Calculated properties

crystal, case, method, remark, net s spin on the atom (in its PAW sphere) [electrons], net p spin on the atom (in its PAW sphere) [electrons], net d spin on the atom (in its PAW sphere) [electrons]
low-density a-InGaZnO₄ (ρ = 4.75 g/cm³), "Zn atom (neighbours O at 1.82, 1.88 and 1.91 Å; nearest metal Zn at 3.08 Å; 2.15 Å from the defect) at an O vacancy (charge +1; the missing O was bonded to 1 In and 3 Zn; nearest metals In at 2.1 Å, Zn at 2.1 Å, Zn at 2.4 Å, Zn at 3.0 Å and Zn at 3.1 Å)", r2SCAN, a learned potential made the glass; it may ionize in a larger cell; this form is never the stable one in HSE06, 0.002, 0.004, 0.008